Computed values

Compound; Case; Functional; Remark; E_B(O 1s) − ⟨E_B(O 1s, defect-free film)⟩ [eV]
low-density a-InGaZnO4 (ρ = 4.75 g/cm³); O atom (neighbours Ga at 1.87 Å (which has 5 O), Ga at 1.87 Å (4 O), Ga at 1.96 Å (5 O)), quenched sample no. 7, free of defects; LAK ΔSCF on r2SCAN geometries; "not checked against measurements; a learned potential made the glass"; 0.54